At the r2SCAN+U level, the (11-20) surface of ZnMnS2 in P3m1 shows an ionization potential (IP) of 6.18 eV.